Computed values

We ran optB88-vdW//r²SCAN+rVV10 on the reaction OH* + Hhfac → hfac* + H2O (Hhfac = hexafluoroacetylacetone (enol)) on amorphous HfO2 with 6.7×10¹⁴ OH/cm² (1.19 nm² cell) (remark: r2SCAN+rVV10 missed its lab check on barriers; one patch of a glass that a learned potential made) and found that its TS energy relative to separated reactants is -1.47 eV and its highest energy barrier from a minimum lying on the path itself is 0.11 eV.

We ran r²SCAN+rVV10 on the reaction Al-O + NH3 → Al-NH2 + H-O of one molecule with one Al-O bond in a-HfAl2O5 (mean over 3 typical bonds) (remark: barely checked against measurements; a learned potential made the glass; probably about 0.2 eV too low, to judge by coupled cluster on molecules; the search is unsure in glasses with a metal; at some sites the attacked bond doesn't fully break; at some sites a higher saddle may lie on the way) and found that its energy of the transition state with respect to the separated reactants (free molecule and glass) is 2.68 eV.

When the ligand transfer F* + TiCl4 → Cl* + TiFCl3, which hands Cl to a top Zn atom (originally bonded to 4 F and 1 O) on fluorinated wz-ZnO(10-10), 11.9 F nm⁻² (1.34 nm² cell) is calculated with r²SCAN+rVV10 (remark: this method missed its lab check on barriers; a higher saddle may lie on the way; a lower path may exist; the barrier may be largely the molecule's release from another site; the saddle covers only part of the step; the surface is metastable, as it has a lower form), the TS energy relative to separated reactants is -0.73 eV and the reverse activation barrier relative to an intermediate is 0.97 eV.

We ran HSE06-D3(BJ)//r²SCAN+rVV10 on the reaction SiHCl3 → SiHCl2* + Cl* on amorphous Al2O3 with 7.2×10¹⁴ OH/cm² (1.11 nm² cell) (remark: r2SCAN+rVV10 missed its lab check on barriers; one patch of a glass that a learned potential made; other bonds change too; the slab has a lower form) and found that its TS energy relative to separated reactants is -0.95 eV.

When the reaction Si-N + NH3 → Si-NH2 + H-N of one molecule with one Si-N bond in a-Hf2Si2O5N2 (at one 1.69 Å bond picked as typical, with the attacked Si bonded to 2 O and 2 N, and the leaving N to 3 Si at angles of 120° and 151° to the bond) is calculated with PBE0-D3(BJ) on r²SCAN+rVV10 geometries (remark: barely checked against measurements; a learned potential made the glass; other bonds change too; probably about 0.2 eV too low, to judge by coupled cluster on molecules; the search is unsure in glasses with a metal; the attacked bond doesn't fully break), the energy of the transition state with respect to the separated reactants (free molecule and glass) is 2.26 eV.

When the reaction C2H3O2* + H2O → AcOH + OH* at a full inhibitor layer of acetic acid (bound by AcOH → C2H3O2* + ½ H2; 7.6 per nm²) on bare Ru(0001) surface (1.57 nm² cell) is calculated with rev-vdW-DF2//r²SCAN+rVV10 (remark: r2SCAN+rVV10 missed its lab check on layers' densities and losses), the TS energy relative to separated reactants is 0.79 eV, the energy change of reaction from isolated reactants to adsorbed products is 0.65 eV, the reaction energy from the separated reactants to the separated products is 1.38 eV and the gaseous product desorption energy is 0.73 eV.

When the reaction O-Mo(NtBu)2(NMe2)* + H → O-Mo(NtBu)2* + HNMe2 (ligand's removal by a hydrogen atom; following O-H* + Mo(NtBu)2(NMe2)2 → O-Mo(NtBu)2(NMe2)* + HNMe2; the grafted Mo is bonded to one O of the surface) on α-cristobalite SiO2(101) surface with a single-silanol density of 4.9 nm⁻² (1.63 nm² cell) is calculated with RPBE//r²SCAN+rVV10 (remark: not checked against measurements), the transition state energy with respect to the isolated reactants is -0.26 eV, the reverse barrier from the adsorbed products is 1.39 eV and the overall barrier height, largest energy difference between any state and a later, higher one, counting desorption is 0.47 eV.

We ran optB88-vdW//r²SCAN+rVV10 on the reaction MoCl5 → MoCl4* + Cl* at a full inhibitor layer of bis(dimethylamino)dimethylsilane (bound by SiMe2(NMe2)2 → SiC4H12N* + C2H6N*; 1.1 per nm²), less one molecule per cell, on bare TiN(100) surface (1.78 nm² cell) (remark: not checked against measurements) and found that its TS energy relative to separated reactants is -5.41 eV, its Ea from the adsorbed state is 0.75 eV, its transition-state energy difference between the inhibited and uninhibited surfaces (inhibited − uninhibited, each at its best site) is -0.34 eV and its energy change of reaction from isolated reactants to adsorbed products is -6.47 eV.

We ran rev-vdW-DF2//r²SCAN+rVV10 on the reaction Hf(OtBu)4 → C16H35HfO4* + H* (by C-H scission; Hf(OtBu)4 = tetrakis(tert-butoxo)hafnium) at a full inhibitor layer of (dimethylamino)trimethylsilane (bound by SiMe3(NMe2) → SiC5H14N* + ½ H2; 2.0 per nm²) on bare W(110) (1.48 nm² cell) (remark: not checked against measurements) and found that its TS energy relative to separated reactants is 1.27 eV, its Ea from the adsorbed state is 1.90 eV, its transition-state energy difference between the inhibited and uninhibited surfaces (inhibited − uninhibited, each at its best site) is 3.49 eV and its energy change of reaction from isolated reactants to adsorbed products is 0.12 eV.

When the reaction P-O + HF → P-F + H-O of one molecule with one P-O bond in P-doped silica glass (PSG, atomic P/Si = 1/8, Si32P4O74 supercell) (mean over 3 typical bonds) is calculated with r²SCAN+rVV10 (remark: barely checked against measurements; the glass is a bond-switching model; probably about 0.2 eV too low, to judge by coupled cluster on molecules; the H passes by way of another atom; at some sites a higher saddle may lie on the way), the energy of the transition state with respect to the separated reactants (free molecule and glass) is 0.85 eV and the activation energy Ea from the lowest-energy pre-reaction state at the bond is 1.42 eV.

We ran PBE0-D3(BJ) on r²SCAN+rVV10 geometries on the reaction Si-Si + NH3 → Si-NH2 + H-Si of one molecule with one Si-Si bond in amorphous Si40C44H60 (SiC:H, [H] = 42 at.%) (mean over 3 typical bonds) (remark: barely checked against measurements; the glass is a bond-switching model; probably about 0.2 eV too low, to judge by coupled cluster on molecules; many such bonds gave no path; at some sites the attacked bond doesn't fully break) and found that its energy of the transition state with respect to the separated reactants (free molecule and glass) is 2.87 eV and its activation energy Ea from the lowest-energy pre-reaction state at the bond is 2.56 eV.

We ran ωB97M-V//r²SCAN+rVV10 on the reaction O-H* + Ru(tmm)(CO)3 → O-Ru(CO)3(tmm·H)* (Ru(tmm)(CO)3 = tricarbonyl(trimethylenemethane)ruthenium) at a full inhibitor layer of trimethoxy(propyl)silane (bound by Si(nPr)(OMe)3 + H* → SiC5H13O2* + CH4O; 1.6 per nm²), less one molecule per cell, on amorphous Ta2O5 with 4.7 OH per nm² (1.27 nm² cell) (remark: not checked against measurements; one patch of a glass that a learned potential made; the slab has a lower form) and found that its TS energy relative to separated reactants is 0.65 eV, its Ea from the adsorbed state is 1.42 eV, its transition-state energy difference between the inhibited and uninhibited surfaces (inhibited − uninhibited, each at its best site) is 0.41 eV and its energy change of reaction from isolated reactants to adsorbed products is -1.01 eV.